{"formula": "Fe3Pb2", "sg": "R-3m", "case": "fixed Fe3Sn2 cell", "xc": "DFT (PBEsol)", "mean nearest-neighbour distance [Å]": 2.535, "mean distance between the lead site and the 9 closest atoms [Å]": 2.774}
{"formula": "Pt4Mn5", "sg": "I4/mmm", "case": "fixed Pt4Ni5 cell", "xc": "DFT (PBEsol)", "remark": "doubtful", "mean nearest-neighbour distance [Å]": 2.480, "mean distance between the manganese site and the 12 closest atoms [Å]": 2.581}
{"formula": "NiSi", "sg": "Pmmn", "case": "[010], [100] shear strain component = +5.4%", "xc": "DFT (r2SCAN)", "mean nearest-neighbour distance [Å]": 2.318, "distance from silicon to the closest atom in its first coordination shell [Å]": 2.318, "longest Si–X distance (X = first-shell neighbor) [Å]": 2.429}
{"formula": "WMoRuCo5", "sg": "C2", "case": "-2.4% strain along [010], no Poisson relaxation", "xc": "DFT (r2SCAN)", "mean nearest-neighbour distance [Å]": 2.457, "distance from ruthenium to the closest atom in its first coordination shell [Å]": 2.446, "longest Ru–X distance (X = first-shell neighbor) [Å]": 2.602}
{"formula": "V5Ru3", "sg": "P4/mmm", "case": "ε_biax = +2.25% in the (001) plane, all other strains zero", "xc": "DFT (r2SCAN)", "mean nearest-neighbour distance [Å]": 2.610, "distance from ruthenium to the closest atom in its first coordination shell [Å]": 2.624, "longest Ru–X distance (X = first-shell neighbor) [Å]": 2.631}
{"formula": "Ba2SnAl", "sg": "R3m", "case": "fixed Ba2GaAl cell", "xc": "DFT (r2SCAN)", "mean nearest-neighbour distance [Å]": 3.050, "mean distance between the tin site and the 3 closest atoms [Å]": 2.696}
{"formula": "VIr", "sg": "P4/mmm", "case": "fixed VCu cell", "xc": "DFT (PBEsol)", "mean nearest-neighbour distance [Å]": 2.450, "mean distance between the iridium site and the 12 closest atoms [Å]": 2.584}
{"formula": "A15 V3Ge", "sg": "Pm-3n", "case": "+1.5% strain along [110], no Poisson relaxation", "xc": "DFT (r2SCAN)", "mean nearest-neighbour distance [Å]": 2.441, "distance from germanium to the closest atom in its first coordination shell [Å]": 2.656, "longest Ge–X distance (X = first-shell neighbor) [Å]": 2.666}
{"formula": "Ti2PtCuAl2", "sg": "P-6m2", "case": "-2.4% strain along [1-100], no Poisson relaxation", "xc": "DFT (r2SCAN)", "mean nearest-neighbour distance [Å]": 2.548, "distance from aluminum to the closest atom in its first coordination shell [Å]": 2.457, "longest Al–X distance (X = first-shell neighbor) [Å]": 2.849}
{"formula": "MnNiTe", "sg": "R3m", "case": "fixed MnPdTe cell", "xc": "DFT (PBEsol)", "mean nearest-neighbour distance [Å]": 2.679, "mean distance between the nickel site and the 8 closest atoms [Å]": 2.693}
{"formula": "Ga3AsBi2", "sg": "P4/mmm", "case": "fixed Ga3PBi2 cell", "xc": "DFT (r2SCAN)", "mean nearest-neighbour distance [Å]": 2.998, "mean distance between the arsenic site and the 8 closest atoms [Å]": 2.811}
{"formula": "Al5Sb3Te3", "sg": "Pmm2", "case": "+1.5% biaxial strain in the (001) plane, other dimensions held", "xc": "hybrid DFT (HSE06)", "mean nearest-neighbour distance [Å]": 2.640, "distance from tellurium to the closest atom in its first coordination shell [Å]": 2.569, "longest Te–X distance (X = first-shell neighbor) [Å]": 2.710}
{"formula": "KGdRu2O6", "sg": "P4/mmm", "case": "on the lattice of KLaRu2O6", "xc": "DFT (PBEsol)", "mean nearest-neighbour distance [Å]": 2.093, "mean distance between the gadolinium site and the 12 closest atoms [Å]": 2.635}
{"formula": "Ti2FeIr2CuGa2", "sg": "P-4m2", "case": "ε_biax = -1.5% in the (001) plane, all other strains zero", "xc": "DFT (PBEsol)", "mean nearest-neighbour distance [Å]": 2.565, "distance from titanium to the closest atom in its first coordination shell [Å]": 2.559, "longest Ti–X distance (X = first-shell neighbor) [Å]": 2.996}
{"formula": "CrIr3", "sg": "Pm-3m", "case": "[110], [001] shear strain component = +1.5%", "xc": "DFT (PBEsol)", "mean nearest-neighbour distance [Å]": 2.656, "distance from chromium to the closest atom in its first coordination shell [Å]": 2.656, "longest Cr–X distance (X = first-shell neighbor) [Å]": 2.684}
{"formula": "Sr3Ru2O7", "sg": "I4/mmm", "case": "+3.6% shear strain between [110] and [001]", "xc": "DFT (r2SCAN)", "mean nearest-neighbour distance [Å]": 2.117, "distance from oxygen to the closest atom in its first coordination shell [Å]": 1.969, "longest O–X distance (X = first-shell neighbor) [Å]": 1.992}
{"formula": "Mo3Au5", "sg": "Pmm2", "case": "on the lattice of Mo3Pd5", "xc": "DFT (r2SCAN)", "mean nearest-neighbour distance [Å]": 2.664, "mean distance between the gold site and the 12 closest atoms [Å]": 2.791}
{"formula": "Li2MnGeSe4", "sg": "I-42m", "case": "spins 120° spiral", "xc": "DFT (PBEsol)", "mean nearest-neighbour distance [Å]": 2.423}
{"formula": "SrCoCdGa2", "sg": "P4/mmm", "case": "on the lattice of SrCoZnGa2", "xc": "DFT (r2SCAN)", "mean nearest-neighbour distance [Å]": 2.486, "mean distance between the cadmium site and the 2 closest atoms [Å]": 2.349}
{"formula": "CsCl-type RhIn", "sg": "Pm-3m", "case": "ε_biax = +1% in the (110) plane, all other strains zero", "xc": "DFT (r2SCAN)", "mean nearest-neighbour distance [Å]": 2.789, "distance from rhodium to the closest atom in its first coordination shell [Å]": 2.789, "longest Rh–X distance (X = first-shell neighbor) [Å]": 2.807}
{"formula": "Sc3CoCu2", "sg": "P4/mmm", "case": "fixed Sc3CoAu2 cell", "xc": "DFT (PBEsol)", "mean nearest-neighbour distance [Å]": 2.807, "mean distance between the copper site and the 14 closest atoms [Å]": 3.047}
{"formula": "NbSn2S6", "sg": "C2/m", "case": "+3% strain along [001], no Poisson relaxation", "xc": "r2SCAN+D3(BJ)", "mean nearest-neighbour distance [Å]": 2.514, "distance from niobium to the closest atom in its first coordination shell [Å]": 2.482, "longest Nb–X distance (X = first-shell neighbor) [Å]": 2.502}
{"formula": "AuAl8", "sg": "I4/mmm", "case": "ε_biax = +1.5% in the (100) plane, all other strains zero", "xc": "DFT (r2SCAN)", "mean nearest-neighbour distance [Å]": 2.826, "distance from aluminum to the closest atom in its first coordination shell [Å]": 2.821, "longest Al–X distance (X = first-shell neighbor) [Å]": 2.879}
{"formula": "Sc4ZrNi5", "sg": "P4/mmm", "case": "[001], [100] shear strain component = +1.5%", "xc": "DFT (r2SCAN)", "mean nearest-neighbour distance [Å]": 2.710, "distance from zirconium to the closest atom in its first coordination shell [Å]": 2.692, "longest Zr–X distance (X = first-shell neighbor) [Å]": 2.716}